| Compound | Symmetry | Theory | Hole mass (in the ab plane) [m_e] | Hole mass (along c) [m_e] |
|---|---|---|---|---|
| CsNaPbF6 | P312 | r2SCAN | 11 | 4.8 |